Formula  Space group  Case  Functional  Remark  Result  experiment
CuAlF6  R-3  -  r²SCAN+D3(BJ)-ATM  doubtful  electron band mass 6.56 m₀  -
ScTaO4 (scandium tantalate)  I-4m2, no. 119  -  MACE-MPA-0 (machine-learned potential)  without LO-TO splitting  top zone-centre optical mode 643 cm^-1  -
HfSn2SiO8  I-4m2, no. 119  -  PBEsol  -  mh* (harmonic average over directions) 3.173 m₀; Voigt–Reuss–Hill shear modulus 59.45 GPa; Hill-averaged Young's modulus 161.2 GPa; elastic tensor component C11 300.9 GPa; elastic tensor component C12 79.67 GPa  -
wurtzite aluminum arsenide  P63mc, no. 186  -  r2SCAN  -  formation energy -0.63 eV per atom  AlAs (F-43m): formation enthalpy = -27.8 kcal/mol (298 K)
Mo6Sn2O  Fm-3m  -  HSE06  -  average volume per atom 15.3 Å^3/atom  -
CaZnSi2N4  I-4  -  LDA  -  calculated energy band gap 2.70 eV  -
Fe2In3  P-3m1, no. 164  -  PBEsol  without LO-TO splitting  top zone-centre optical mode 244 cm^-1  -
SrMgCu2Si2  P-3m1, no. 164  -  HSEsol  -  lowest ω_opt(Γ) (< 0 if imaginary) 99.00 cm^-1  -
LaAu4Sb  F-43m  -  r2SCAN  doubtful: the average over energy may be far from the value at the Fermi level itself, and can even change the other way  density of electronic states g(E) within roughly 0.2 eV on either side of the Fermi level 0.249 states/eV per atom  -
SrHfPd2  P4/mmm, no. 123  -  WC  -  density of electronic states g(E) within roughly 0.2 eV on either side of the Fermi level 0.594 states/eV per atom; average Fermi velocity 4.635 10⁵ m/s  -
RbK4AuP2  R-3m, no. 166  -  r2SCAN  without LO-TO splitting  top zone-centre optical mode 307 cm^-1  -
Mg5S4Te  I-4m2, no. 119  (001) plane strained biaxially by +2%, remaining dimensions unchanged  SG4  -  energy relative to the unstrained structure 6.687 meV per atom; ⟨σ∥⟩ (tension positive) 2.136 GPa  -
Cu2HgSiSTe2Se  Cm, no. 8  -  r2SCAN  -  formation energy -0.26 eV per atom  -
IrSb3  Im-3  -0.8% biaxial strain in the (111) plane  PET-MAD-S 1.6 (machine-learned potential)  -  lattice thermal conductivity (κxx + κyy + κzz)/3 at 300 K 13.68 W m⁻¹ K⁻¹; in-plane (⊥ c) lattice thermal conductivity at 300 K 13.69 W m⁻¹ K⁻¹; lattice thermal conductivity parallel to c (300 K) 13.67 W m⁻¹ K⁻¹; κl,avg (300 K, no isotope scattering) 13.79 W m⁻¹ K⁻¹  unstrained IrSb3 (skutterudite, Im-3): thermal conductivity = 9 W/(m K) (300 K), thermal conductivity = 16 W/(m K) (approximate), thermal conductivity = 16 W/(m K) (298 K, lattice part)
LaRu2SiAs  I4mm, no. 107  (001) in-plane biaxial strain of +1%  LAK  -  calculated energy band gap 0.00 eV  -
InB2NSb2  Cm, no. 8  -  r2SCAN  -  average volume per atom 18.9 Å^3/atom  -